DFT results

WC-type niobium nitride(11-20) surface, 4.4 Å thick film by GGA-PBEsol → WF 3.88 eV; vs experiment: NbN (phase not stated): work function = 3.92 eV
FeNiB2 (space group Pmn21), (010) surface, 15.6 Å film by GGA-PBEsol (remark: doubtful) → WF 4.54 eV
MoP (space group P-6m2), (11-20) surface, 9.6 Å film by r²SCAN → WF 4.59 eV
L10 NiFe(110) surface, 5.2 Å thick film by GGA-PBEsol → WF 4.76 eV
MgAl2 intermetallic (space group Cmmm), (010) facet, 6.3 Å thick film by GGA-PBE → WF 3.92 eV
WC-type vanadium nitride(11-20) surface, 9.5 Å thick film by revPBE → WF 3.96 eV; vs experiment: VN (Fm-3m): work function = 3.56 eV
Co3NiSi4 (cobalt nickel silicide) (space group P2_1), (100) facet, 8.9 Å thick film by r²SCAN → WF 4.87 eV
L12 ZrIr3(111) surface, 11.5 Å thick film by PW91 → WF 4.77 eV